{"compound": "hydroxylated bixbyite Y2O3(111) surface with 3.1 bridging OH groups per nm²", "system": "surface Y atom (bonded to 5 O, and to 2 C of the adsorbate; 1.6 Å below the adsorbate-free surface's top heavy atom) beside the adsorbed product of the step OH* + aniline → NHPh* + H2O, coverage 0.52 per nm²", "method": "r2SCAN ΔSCF on r2SCAN+rVV10 geometries", "remark": "its lab check passed, but had no case like this; its calibration, in a metal, may not carry over; the product may have lower forms; less sure for a transition metal in a compound", "core-level Y 3d5/2 binding energy (from the vacuum level of the adsorbate-free surface, calibrated to one measured line) [eV]": 160.13}